First-principles data

rev-vdW-DF2 predicts that atomic Cl adsorbed on Ru(0001), with a quarter layer of O in hcp hollows (2×2) (coverage of 0.99 nm⁻²) has a shortest bond from adsorbate Cl to surface Ru of 2.48 Å. rev-vdW-DF2 gives Si(nPr)Cl3 adsorbed on bare RuO2(110) (non-dissociative adsorption, θ = 0.85 nm⁻²) (remark: at best metastable, as a reacted form is lower in r2SCAN+rVV10) a shortest bond from adsorbate Cl to surface Ru of 2.57 Å. r2SCAN+rVV10 predicts that SiMe2Cl2 adsorbed on bare RuAl(110) (non-dissociative adsorption, θ = 1.00 nm⁻²) (remark: at best metastable, as a reacted form is lower in r2SCAN+rVV10) has a shortest bond from adsorbate Cl to surface Ru of 2.61 Å and a largest change in Si-Cl bond length on adsorption of 0.025 Å.